Calculated properties

We ran r2SCAN+rVV10 on an O vacancy near the interface of nitrided SiO2 on Si(001) (0.2 Å into the amorphous SiO2 from interface 1, total charge 0, reaction: Si-Si + H2 → Si-H + H-Si) (remark: one path at one site in one model; an end point may not be fully relaxed; not checked against measurements) and found that its barrier for the forward reaction is 1.47 eV, its ETS − EFS is 1.78 eV and its total-energy change from initial to final state is -0.31 eV.